According to DFT (r2SCAN), Rb2BaIrO5 [Immm] has a nearest-neighbour bond length d(Ir–O) of 1.93 Å, a nearest-neighbour bond length d(Ba–O) of 2.85 Å and a nearest-neighbour bond length d(Rb–O) of 2.85 Å.
At the DFT (r2SCAN) level, Ag2GaBi [R-3m] shows a nearest-neighbour bond length d(Ag–Ga) of 2.69 Å and a nearest-neighbour bond length d(Ag–Bi) of 3.11 Å.
According to DFT (r2SCAN), TiNbIrPt [Pmmm] has a nearest-neighbour bond length d(Nb–Ir) of 2.77 Å and a nearest-neighbour bond length d(Ti–Pt) of 2.77 Å.
According to r2SCAN+U, Cu3Ir4O12 [Im-3] has a nearest-neighbour bond length d(Cu–O) of 1.93 Å and a nearest-neighbour bond length d(Ir–O) of 1.98 Å.
At the DFT (r2SCAN) level, Mg14GaAl [P-6m2] shows a nearest-neighbour Mg–Mg distance of 3.08 Å, a nearest-neighbour bond length d(Mg–Ga) of 3.10 Å and a nearest-neighbour bond length d(Mg–Al) of 3.11 Å.
According to DFT (r2SCAN), CoZr2S4 [Cm] has a nearest-neighbour bond length d(Co–S) of 2.18 Å and a nearest-neighbour bond length d(Zr–S) of 2.54 Å.
At the DFT (r2SCAN) level, Ti3In [I4/mmm] shows a nearest-neighbour bond length d(Ti–In) of 2.88 Å and a nearest-neighbour Ti–Ti distance of 2.88 Å.
At the DFT (r2SCAN) level, Pd4Au5In [P-1] shows a nearest-neighbour bond length d(Pd–In) of 2.78 Å, a nearest-neighbour bond length d(Pd–Au) of 2.79 Å and a nearest-neighbour Au–Au distance of 2.82 Å.
At the DFT (r2SCAN) level, V4WFe [P4/mmm] shows a nearest-neighbour bond length d(V–Fe) of 2.56 Å, a nearest-neighbour V–V distance of 2.59 Å and a nearest-neighbour bond length d(V–W) of 2.63 Å.
At the DFT (r2SCAN) level, ScMgPd [Cmcm] shows a nearest-neighbour bond length d(Mg–Pd) of 2.79 Å and a nearest-neighbour bond length d(Sc–Pd) of 2.81 Å.
According to r2SCAN+U, Mn2O3F [Imma] has a nearest-neighbour bond length d(Mn–O) of 1.87 Å and a nearest-neighbour bond length d(Mn–F) of 1.94 Å.
According to r2SCAN+U, SrVSi2O6 [C2/c] has a nearest-neighbour bond length d(Si–O) of 1.59 Å, a nearest-neighbour bond length d(V–O) of 2.15 Å and a nearest-neighbour bond length d(Sr–O) of 2.50 Å.
According to DFT (r2SCAN), SrInGa [Imm2] has a nearest-neighbour Ga–Ga distance of 2.78 Å, a nearest-neighbour bond length d(In–Ga) of 2.83 Å, a nearest-neighbour bond length d(Sr–Ga) of 3.30 Å and a nearest-neighbour bond length d(Sr–In) of 3.34 Å.
According to r2SCAN+rVV10, Rb4Pa3USe8 [R-3m] has a nearest-neighbour bond length d(Pa–Se) of 2.93 Å, a nearest-neighbour bond length d(U–Se) of 2.95 Å and a nearest-neighbour bond length d(Rb–Se) of 3.38 Å.
According to DFT (r2SCAN), YMgCu2 [Fm-3m] has a nearest-neighbour bond length d(Mg–Cu) of 2.87 Å and a nearest-neighbour bond length d(Y–Cu) of 2.87 Å.
At the DFT (r2SCAN) level, LaNiZnAl [R3m] shows a nearest-neighbour bond length d(Ni–Al) of 2.47 Å, a nearest-neighbour bond length d(Zn–Al) of 2.59 Å and a nearest-neighbour bond length d(La–Ni) of 2.80 Å.